With PBE, we obtain for Mg5LaY4 (space group P4/mmm, no. 123) a calculated bandgap of 0.00 eV.